Br3NbTe (space group P2/c), neutral antisite Nb on the Te sublattice, supercell of 40 atoms
functional: rVV10
net spin moment of the cell: 1 μB
largest spin moment on one atom: 0.312 μB

barium scandium iron oxide (Ba3ScFe2O9) (space group P-3m1), neutral Fe vacancy, supercell of 30 atoms
functional: HISS
net spin moment of the cell: 12 μB
largest spin moment on one atom: 2.996 μB

Re2S3Te (space group P-1), I-on-S substitution (site 2 of 3), 1 out of 18
functional: rVV10
net spin moment of the cell: 1 μB
largest spin moment on one atom: 0.411 μB

RbK2Bi (space group Fm-3m), Ba substituting for Rb, 1 in 8
functional: DFT-r2SCAN
remark: doubtful: the moment doesn't fit the electron count, so bands are partly filled on this k-mesh
net spin moment of the cell: 0.750 μB
largest spin moment on one atom: 0.039 μB

Cl2Mg2Te (space group R-3m), Sb-on-Te substitution, with 14.3% antimony
functional: B3LYP
remark: doubtful
net spin moment of the cell: 0.000 μB
largest spin moment on one atom: 0.000 μB

Br2CsFSn (space group P-1), neutral Cs vacancy, supercell of 30 atoms
functional: r²SCAN+rVV10
net spin moment of the cell: 1 μB
largest spin moment on one atom: 0.132 μB

ScZn2BiO6 (space group R3), neutral Sc vacancy, 40-atom cell
functional: DFT-r2SCAN
net spin moment of the cell: 3 μB
largest spin moment on one atom: 0.260 μB

Ga3AlSb4 (space group C2221), neutral Ga-on-Sb antisite (next to 2 Al and 2 Ga), 32-atom cell
functional: DFT-r2SCAN
remark: doubtful: the moment doesn't fit the electron count, so bands are partly filled on this k-mesh
net spin moment of the cell: 0.889 μB
largest spin moment on one atom: 0.111 μB

calcium tin oxide (CaSn2O3) (space group Pnma), N-on-O substitution (site 2 of 2), with 8.33% nitrogen
functional: vdW-DF2
net spin moment of the cell: 1 μB
largest spin moment on one atom: 0.325 μB

As5Ga6Sb (space group P3m1), Ge-on-Sb substitution, 1 out of 4
functional: r²SCAN+D3(BJ)-ATM
remark: doubtful: the moment doesn't fit the electron count, so bands are partly filled on this k-mesh
net spin moment of the cell: 0.556 μB
largest spin moment on one atom: 0.064 μB

indium rhenium oxide (In6ReO12) (space group R-3), neutral O vacancy (3-fold site), supercell of 38 atoms
functional: r²SCAN+rVV10
net spin moment of the cell: 3.969 μB
largest spin moment on one atom: 1.690 μB

indium gallium aluminum arsenide (InGaAl4As6) (space group P3m1), neutral As vacancy (site 3 of 6), supercell of 48 atoms
functional: DFT-r2SCAN
remark: doubtful: the moment doesn't fit the electron count, so bands are partly filled on this k-mesh
net spin moment of the cell: 0.778 μB
largest spin moment on one atom: 0.085 μB

GeS2Se2Sn (space group P21/m), In-on-Sn substitution, 1 out of 4
functional: vdW-DF2
remark: doubtful: the moment doesn't fit the electron count, so bands are partly filled on this k-mesh
net spin moment of the cell: 0.778 μB
largest spin moment on one atom: 0.211 μB

Mg3S5Te3Zn5 (space group P3m1), neutral interstitial O atom, supercell of 48 atoms
functional: DFT-PBEsol
remark: doubtful
net spin moment of the cell: 0.375 μB
largest spin moment on one atom: 0.055 μB

As3SbSi2Zn2 (space group C2), Ge-on-Sb substitution, 1 out of 4
functional: DFT-HSE06
remark: doubtful
net spin moment of the cell: 0.000 μB
largest spin moment on one atom: 0.000 μB

In3GaAl2P6 (space group Pm), neutral P vacancy (site 5 of 6), 24-atom cell
functional: DFT-PBEsol
remark: doubtful: the moment doesn't fit the electron count, so bands are partly filled on this k-mesh
net spin moment of the cell: 0.778 μB
largest spin moment on one atom: 0.088 μB

C2K2MgO6 (space group R-3m), neutral C vacancy, supercell of 44 atoms
functional: r²SCAN+D4
net spin moment of the cell: 4 μB
largest spin moment on one atom: 1.218 μB

6H-silicon carbide, Te-on-Si substitution (site 1 of 3), 1 out of 24
functional: r²SCAN+rVV10
remark: doubtful
net spin moment of the cell: 0.361 μB
largest spin moment on one atom: 0.031 μB

indium scandium oxide (InSc3O6) (space group Cm), Zn-on-Sc substitution (site 1 of 3), with 16.7% zinc
functional: TPSS
net spin moment of the cell: 1 μB
largest spin moment on one atom: 0.198 μB

wolframite-type ScNbO4 (space group P2/c), Ag substituting for Sc, 1 in 4
functional: DFT (LDA)
net spin moment of the cell: 1.953 μB
largest spin moment on one atom: 0.691 μB

Cs3H2Br (space group P-3m1), Ba substituting for Cs (next to 6 H), 1 in 12
functional: v2-sregTM
remark: doubtful
net spin moment of the cell: 0.007 μB
largest spin moment on one atom: 0.000 μB

rutile TiO2 (space group P42/mnm), Ir substituting for Ti, 1 in 8
functional: DFT-PBEsol
net spin moment of the cell: 0.996 μB
largest spin moment on one atom: 0.463 μB

CdS2Te2Zn3 (space group P3m1), As-on-Te substitution (site 1 of 2), 1 out of 8
functional: DFT-r2SCAN
remark: doubtful: the moment doesn't fit the electron count, so bands are partly filled on this k-mesh
net spin moment of the cell: 0.556 μB
largest spin moment on one atom: 0.094 μB

chromium gallium selenide (CrGaSe3) (space group Cc), Ni-on-Cr substitution, 1 out of 6
functional: r²SCAN+rVV10
net spin moment of the cell: 16 μB
largest spin moment on one atom: 3.074 μB